- LaSrPSe (No. 160), +0.8% biaxial strain in the (0001) plane: DFT-r2SCAN static εr 18
- ZnLa₂BaSe₅ (No. 140), on the lattice of BaLa2ZnS5: DFT-PBEsol (remark: doubtful) static εr 18
- CsLiZnSe2 (I-4m2), on the lattice of CsLiZnS2: DFT-r2SCAN static εr 8
- delafossite CuYO₂ (No. 166), +2% biaxial strain in the (11-20) plane, other dimensions held: DFT-PBEsol static εr 12